Simulation summary

Compound, System, Functional, Remark, Result
an As dangling bond (backed by two Ga and one Al) near the interface of Al2O3 on As-terminated GaAs(001), "1.0 Å into the GaAs from interface 2, the lower As-terminated (001) face of GaAs against Al2O3, total charge 0, reaction: As-H + H2O → As-OH + H2", r2SCAN + harmonic transition-state theory, "one path at one site in one model; more than one step, with one saddle converged; only H's modes are counted; no tunnelling; not checked against measurements", "kinetic isotope effect on the forward rate, hydrogen over deuterium (at 125 °C) 1.0; kinetic isotope effect on the forward rate, hydrogen over deuterium (at 400 °C) 1.2; kinetic isotope effect on the reverse rate, hydrogen over deuterium (at 125 °C) 1.1; kinetic isotope effect on the reverse rate, hydrogen over deuterium (at 400 °C) 1.4"
oxygen vacancy (V_O) close to the interface of SnO(001) with amorphous Al₂O₃, "7.6 Å into the SnO from interface 1, total charge 0, reaction: the O vacancy + H2 → 2 H on its cations", r2SCAN+rVV10 + harmonic transition-state theory, "one path at one site in one model; only H's modes are counted, with one too many at the saddle; no tunnelling; not checked against measurements", "kinetic isotope effect on the forward rate, hydrogen over deuterium (at 125 °C) 1.2; kinetic isotope effect on the forward rate, hydrogen over deuterium (at 400 °C) 1.1; kinetic isotope effect on the reverse rate, hydrogen over deuterium (at 125 °C) 0.5; kinetic isotope effect on the reverse rate, hydrogen over deuterium (at 400 °C) 0.7"
oxygen vacancy (V_O) close to the interface of ZnO(112̄0) with amorphous Al₂O₃, "2.3 Å into the ZnO from interface 1, total charge 0, reaction: the O vacancy + H2 → 2 H on its cations", r2SCAN + harmonic transition-state theory, "one path at one site in one model; more than one step, with one saddle converged; only H's modes are counted; no tunnelling; not checked against measurements", "kinetic isotope effect on the forward rate, hydrogen over deuterium (at 125 °C) 3.5; kinetic isotope effect on the forward rate, hydrogen over deuterium (at 400 °C) 2.4; kinetic isotope effect on the reverse rate, hydrogen over deuterium (at 125 °C) 1.8; kinetic isotope effect on the reverse rate, hydrogen over deuterium (at 400 °C) 1.6"
an O vacancy near the interface of amorphous HfO2 on amorphous SiO2, "0.3 Å into the amorphous SiO2 from interface 2, total charge +1, reaction: H in the O vacancy → the vacancy + H on a nearby anion", r2SCAN + harmonic transition-state theory, "one path at one site in one model; only H's modes are counted, with one too many at the saddle; no tunnelling; not checked against measurements", "kinetic isotope effect on the forward rate, hydrogen over deuterium (at 125 °C) 1.4; kinetic isotope effect on the forward rate, hydrogen over deuterium (at 400 °C) 1.2"
an O vacancy near the interface of SiO2 on the polar faces of 4H-SiC, "5.6 Å into the amorphous SiO2 from interface 2, the C face, (000-1), of 4H-SiC against SiO2, total charge 0, reaction: Si-Si + a free H atom → Si• + H-Si, or a bridge of H", r2SCAN + harmonic transition-state theory, one path at one site in one model; only H's modes are counted; no tunnelling; not checked against measurements, "kinetic isotope effect on the forward rate, hydrogen over deuterium (at 125 °C) 1.3; kinetic isotope effect on the forward rate, hydrogen over deuterium (at 400 °C) 1.4; kinetic isotope effect on the reverse rate, hydrogen over deuterium (at 125 °C) 4.1; kinetic isotope effect on the reverse rate, hydrogen over deuterium (at 400 °C) 2.2"
O vacancy near the amorphous SiO₂/β-Ga₂O₃(2̄01) interface, "0.9 Å into the β-Ga2O3 from interface 2, total charge +1, reaction: H in the O vacancy → the vacancy + H on a nearby anion", r2SCAN + harmonic transition-state theory, one path at one site in one model; only H's modes are counted; no tunnelling; not checked against measurements, "kinetic isotope effect on the forward rate, hydrogen over deuterium (at 125 °C) 1.9; kinetic isotope effect on the forward rate, hydrogen over deuterium (at 400 °C) 1.6"
intact Hf–O bond close to the HfO₂/GaAs(110) interface, "1.8 Å into the amorphous HfO2 from interface 1, the upper (110) face of GaAs against HfO2, total charge 0, reaction: Hf-O + H2 → Hf-H + H-O", r2SCAN + harmonic transition-state theory, one path at one site in one model; the reactants have a lower arrangement; only H's modes are counted; no tunnelling; not checked against measurements, "kinetic isotope effect on the forward rate, hydrogen over deuterium (at 125 °C) 3.1; kinetic isotope effect on the forward rate, hydrogen over deuterium (at 400 °C) 2.3"